Computed values

Crystal	Case	Functional	Remark	Result
Al<sub>0.67</sub>Sc<sub>0.33</sub>N (wurtzite), Ti content 18.8% of cation sites, compensating cation vacancies 6.25% of cation sites	unstressed, disorder represented by a single Al<sub>20</sub>Sc<sub>16</sub>Ti<sub>9</sub>N<sub>48</sub> quasirandom cell	r²SCAN+rVV10	-	crystallographic density 3.591 g/cm³; effective polar phonon frequency perpendicular to c 576 1/cm; effective frequency of polar phonons polarized along c 254 1/cm
dissociation step *CHCC → *CH + *C2 on the (321) facet of Mo	-	RPBE//rev-vdW-DF2	not checked against measurements	reaction energy at infinite separation of the adsorbed species -0.09 eV